| crystal | space group | case | theory | remark | result |
|---|---|---|---|---|---|
| Ru | Fm-3m, no. 225 | Al solute atom at an Ru lattice site, coherent TB on (111), | PBEsol on r2SCAN geometries | not checked against measurements; the reference site may not be converged | segregation energy (on the site nearest the fault plane, negative if bound) 0.079 eV; segregation energy (on the lowest site near the fault, negative if bound) -0.072 eV |
| InGaZnO4 (amorphous, quench rate = 3 K/ps) | - | O atom (bonded to 1 In, 2 Ga and 1 Zn at 1.87 to 2.30 Å), defect-free, melt-quenched sample 2 | r2SCAN | such values missed their lab check; a learned potential made the glass | quadrupole coupling C_Q of ¹⁷O -3.90 MHz; field-gradient asymmetry η 0.68 |
| α-cristobalite SiO2(101) with 4.9 single silanols per nm² | - | etch step (*O)3SiF + COF2(g) → (*O)2SiF2 + *OCOF (COF2 breaking the Si-O back bond), 1.63 nm² cell | HSE06-D3(BJ)//r2SCAN+rVV10 | r2SCAN+rVV10 missed its lab check on barriers | activation barrier (from the adsorbed state) 2.12 eV; transition-state energy (relative to the separated reactants) 1.70 eV; reverse barrier 1.58 eV |
| 3C-SiC | - | Fe substituting for Si, lowest formation energy configuration for each q | HSE06 | not checked against measurements | change in formation energy at a hydrostatic volume change of -1.5% (charge 0) 71 meV; change in formation energy at a hydrostatic volume change of +1.5% (charge 0) -71 meV; change in formation energy at -2% biaxial strain in the (001) plane in the most favourable orientation (charge 0) 10 meV; change in formation energy at +2% biaxial strain in the (001) plane in the most favourable orientation (charge 0) -285 meV; change in formation energy at +1% strain under uniaxial stress along [110] in the most favourable orientation (charge 0) -69 meV |
| baddeleyite (ZrO2) | - | Ru substituting for Zr, charge -2, atom: O with 3 Zr at 2.07 to 2.13 Å, 2.9 Å from the defect | PBEsol ΔSCF on r2SCAN geometries | such values missed their lab check | core-level O 1s binding-energy shift (relative to the same site in the perfect crystal) -0.96 eV; core-level O 1s binding-energy shift (relative to the mean over O's sites in the perfect crystal) -0.74 eV |
| CuAu-type In0.5Ga0.5As | - | interstitial H, In and Ga in alternate (001) planes (the real alloy is mostly random), charge +1, Cs symmetry, local vibrational mode: the 2nd highest of 3, a bend or wag of H across its bond to As | r2SCAN | less sure, as it changed much in a smaller cell | harmonic wavenumber 464 cm-1; harmonic wavenumber (D in place of the defect's H) 338 cm-1 |
| gaseous Au(PMe3) | - | name: (trimethylphosphine)gold | ωB97M-V//ωB97X-D3(BJ) | - | change in the cation's energy on relaxing from the neutral's geometry -0.16 eV |
| sapphire (Al2O3) | - | W substituting for Al | HSE06 | this charge state isn't settled | distance from the W atom to its nearest neighbour, O (charge +3) 1.83 Å; displacement of the W atom from the lattice site (charge +3) 0.02 Å; distance from the W atom to its nearest neighbour, O (charge +2) 1.84 Å; displacement of the W atom from the lattice site (charge +2) 0.04 Å; distance from the W atom to its nearest neighbour, O (charge +1) 1.96 Å; displacement of the W atom from the lattice site (charge +1) 0.01 Å |